DFT results

O8 Si1 Ti3 (I4̄2m) by r2SCAN -> formation enthalpy -3.12 eV/atom
kesterite Ag₂ZnSiS₄ by r2SCAN+rVV10 -> formation enthalpy -0.60 eV/atom
RhAuBi4 (C2/m) by r2SCAN+rVV10 -> formation enthalpy -0.10 eV/atom
Al2 Co1 Hf1 (Cmcm) by r2SCAN -> formation enthalpy -0.52 eV/atom
Pm1 Se1 (Fm3̄m) by r2SCAN+rVV10 -> formation enthalpy -2.13 eV/atom
Ga9 Pt2 Y3 (Immm) by r2SCAN -> formation enthalpy -0.76 eV/atom
Ba7Cu5 (C2/m) by r2SCAN -> formation enthalpy 0.11 eV/atom
Sr2CuGa (R3m) by rev-vdW-DF2 -> formation enthalpy -0.27 eV/atom
Tm3NiSi3 (C2/m) by r2SCAN -> formation enthalpy -0.89 eV/atom
Ca3LaSi8 (P-4m2) by r2SCAN -> formation enthalpy -0.49 eV/atom
Al3 Hf2 Ni1 (R3̄m) by r2SCAN -> formation enthalpy -0.59 eV/atom
C2 Sc2 Ta1 (P3m1) by r2SCAN -> formation enthalpy -0.57 eV/atom
Co4 Mn1 Ta1 (F4̄3m) by OFR2 -> formation enthalpy -0.17 eV/atom
Ge1 N1 Sc2 (P6₃/mmc) by r2SCAN -> formation enthalpy -1.43 eV/atom
Mg5 Y3 (Cmmm) by r2SCAN -> formation enthalpy -0.09 eV/atom
Ag3 Ge1 (I4/mmm) by r2SCAN -> formation enthalpy 0.14 eV/atom